| compound | system | functional | local moment μ(OH) (within atomic spheres, t = 87.02 fs) [μB] | local moment μ(OH) (within atomic spheres, t = 109.52 fs) [μB] | local moment μ(OH) (within atomic spheres, t = 130.52 fs) [μB] | local moment μ(OH) (within atomic spheres, t = 153.02 fs) [μB] | local moment μ(OH) (within atomic spheres, t = 175.52 fs) [μB] | local moment μ(OH) (within atomic spheres, t = 198.02 fs) [μB] |
|---|---|---|---|---|---|---|---|---|
| α-cristobalite SiO2(101) with 2.4 trimethylsilyl ether groups/nm² and 2.4 OH/nm² | recoil ejection of OH from the surface, COM kick to OH along the outward normal, E_recoil = 7.402 eV, 1 O-Si bond to slab, group's O at depth 4.38 Å from topmost atom, A_cell = 1.63 nm², T = 0 K, one run | r²SCAN molecular dynamics | 0.72 | 0.75 | 0.77 | 0.76 | 0.73 | 0.72 |